compound	symmetry	system	functional	remark	result
Ag	Fm-3m	free-standing 0.24 nm thick (111) film, 1 atomic layer, 300 K, current along [1-21]	PBEsol on rescaled r2SCAN geometries	not checked against measurements	ballistic-limit G/W 2.92 G₀/nm; G_ballistic/A 0.966 ×10¹⁵ S/m²; per-area ballistic conductance ratio (G/A)/(G/A)_bulk 1.09; CRTA conductivity divided by the bulk value at identical τ 1.17
F⁻ coordination to aqueous [SnF₅(H₂O)]⁻ that releases H₂O and forms [SnF₆]²⁻	-	-	ωB97M-V/SMD//B3LYP-D4 with 12 explicit outer waters	this method missed its lab check; the method's mean absolute error on like measurements is 1.8 log units	log10 K_assoc at T = 25 °C 0.8; standard Gibbs free energy of reaction at 25 °C -4.8 kJ mol⁻¹
amorphous HfO2 with 6.7 OH per nm²	-	acetylacetone (enol) adsorbed, 1.19 nm² cell	transition-state theory on rev-vdW-DF2//r2SCAN+rVV10	not checked against measurements; one patch of a glass that a learned potential made	Arrhenius activation energy of molecular desorption at 250 °C 1.03 eV; log10 k_des (k_des in s⁻¹) for desorption of the intact molecule at 150 °C 5.7; log10 k_des (k_des in s⁻¹) for desorption of the intact molecule at 250 °C 8.0; log10 k_des (k_des in s⁻¹) for desorption of the intact molecule at 350 °C 9.6; log10 k_des (k_des in s⁻¹) for desorption of the intact molecule at 450 °C 10.7
substitutional hafnium at the Zr site in the 180° polarization domain wall lying on (110) in Pca2_1 Hf₀.₅Zr₀.₅O₂	-	with the tetragonal pattern reversed and the polar layers in register, cations ordered in planes that alternate along c, charge 0, defect at (0, 0.5, 0.5) of the non-polar parent's cell, one defect per 74 Å² of wall	HSE06 on r2SCAN+rVV10 geometries	not checked against measurements	trapping energy of the defect at the domain wall, positive if attractive 0.006 eV; magnitude of the energy change of the defect from one domain to the other 0.002 eV
initially bare Mo(110), then modified (added Br: 4.8 per nm²)	-	recoil ejection of Br from the surface, kick along the outward normal to the Br atom, which has 3 Br-Mo bonds to the surface and is outermost, 0.84 nm² cell at 0 K	RPBE on r2SCAN geometries	the same calculation in r2SCAN missed its lab check on differences between elements' cohesive energies	vertical dissociation energy for removing a neutral bromine atom at fixed geometry 3.49 eV
monoclinic AlAu	P21/m	Cl substituting for Al, Al site at Wyckoff position 2e, nearest neighbor is Au at 2.61 Å, cell angle β = 92°	LAK + defect scattering theory	not checked against measurements	direction-averaged residual resistivity per atomic percent in the dilute limit 33.1 μΩ cm per at.%
near-interface H interstitial in GeO₂/Ge(001)	-	2.4 Å from interface 1 in a-GeO₂, bonded to 1 O for q = +1 and to 1 O for q = -1	r2SCAN meta-GGA	one site in one model; one charge is only metastable; the H stays a proton, with its electrons on the stack's own atoms; the same calculation in HSE06 missed its lab check	thermodynamic charge-state transition energy (0/-1) from the top of the germanium valence band -0.16 eV
the reactant complex of the gas-phase reaction Hf(CH3O)3Cp + cyclo[OSiH2OSiH2] → Hf(OSiH2OSiH2OCH3)(CH3O)2Cp	-	singlet; second reactant: a molecular model of a siloxane ring of two Si; surface modeled: silica	ωB97X-D3(BJ)	-	Si–O distance (bond formed in the reaction) 1.84 Å; Mayer bond order of the new Si–O bond made by the reaction 0.61
electron-impact cracking of CoH(CO)₂ gas to Co(CO)₂⁺ + H + 2e⁻	-	-	r2SCAN-D4//ωB97X-D3(BJ)	not checked against measurements	thermochemical onset at 0 K 9.53 eV
gas-phase reaction Si(CH3)3(N(CH3)2) + cyclo[NHSiH2NHSiH2] → Si(CH3)3(cyclo[NSiH2NHSiH2]) + HN(CH3)2	-	second reactant: a molecular model of a silazane ring of two Si; surface modeled: silicon nitride	transition-state theory with Eckart tunneling on ωB97M-V//ωB97X-D3(BJ)	not checked against measurements; a structure keeps a stray imaginary mode	log10 rate constant (cm3 molecule-1 s-1, 100 °C, high-P limit) -31.5; log10 rate constant (cm3 molecule-1 s-1, 200 °C, high-P limit) -28.2; log10 rate constant (cm3 molecule-1 s-1, 300 °C, high-P limit) -26.1; log10 rate constant (cm3 molecule-1 s-1, 400 °C, high-P limit) -24.6
SiGe (F-43m) with N replacing 3.12% of the Ge atoms (7.3×10²⁰ cm⁻³)	-	periodically doped ordered alloy, neutral dopants in the 3m-symmetric configuration, cell held at the pristine r2SCAN size and shape, no spin-orbit interaction	r2SCAN meta-GGA	not checked against measurements	calculated average minority-spin in-gap impurity band energy relative to the VBM 0.73 eV; calculated E_bottom(in-gap impurity band, minority spin) − E_VBM 0.29 eV; calculated top of the minority-spin in-gap impurity band relative to the VBM 0.91 eV; band filling of the minority-spin impurity states in the gap 0.0 %; fraction of the minority-spin in-gap impurity band localized on N 10 %; total projected weight on N's neighbors of the in-gap impurity states in the minority spin channel 30 %
clean Co(0001) surface	-	MoOCl4 adsorbed, surface cell area 0.84 nm²	RPBE//r2SCAN+rVV10	not checked against measurements; the adsorbed molecule has a nearly broken bond	adsorption energy for molecular (undissociated) adsorption, negative if favorable -1.29 eV
amorphous In-Ga-Zn oxide (In:Ga:Zn = 1:2:1)	-	Zn atom (bonded to 4 O; 3.73 Å from the defect) at interstitial H (charge +1; as a hydroxyl; nearest metals Zn at 2.4 Å, In at 2.6 Å, In at 2.6 Å, Ga at 2.9 Å and Ga at 3.0 Å)	LAK on r2SCAN geometries	such values missed their lab check; a learned potential made the glass	⁶⁷Zn C_Q -16.8 MHz
gaseous CoI(CO)3	-	name: tricarbonyliodocobalt	binary-encounter-Bethe (BEB) theory on Hartree-Fock orbitals with an ωB97M-V threshold	not checked against measurements; its ionization threshold is unsure; Hartree-Fock's electronic state may differ from DFT's; a ground state's spin is unsure	total electron-impact ionization cross section at 70 eV 14.8 Å²; total electron-impact ionization cross section at 100 eV 14.7 Å²; total electron-impact ionization cross section at 200 eV 12.3 Å²; total electron-impact ionization cross section at 500 eV 7.67 Å²; total electron-impact ionization cross section at 1000 eV 4.80 Å²
GaNi₂Mg₃	Fd3̄m	r2SCAN-optimized geometry	PBEsol + Boltzmann transport with a constant mean free path	not checked against measurements	orbital magnetoresistance with the field perpendicular to the current (three-axis average, field × mean free path = 100 T nm) 7.0 %; orbital magnetoresistance with the field perpendicular to the current (three-axis average, field × mean free path = 1000 T nm) 99 %; orbital LMR at B × MFP = 100 T nm (mean of three axes) 4.1 %; orbital LMR at B × MFP = 1000 T nm (mean of three axes) 40 %
cassiterite (SnO₂)	-	Cu_Sn center, minimum-energy configuration at every charge state	r2SCAN meta-GGA	the supercell may bias an open shell's anisotropy; not checked against measurements	linear strain dependence of the formation energy under in-plane biaxial tension on (001), defect charge -1, Fermi level pinned at the valence band edge 46 meV/%; strain derivative of the defect formation energy under uniaxial tension along [100], charge state -1, Fermi level at the VBM 9 meV/%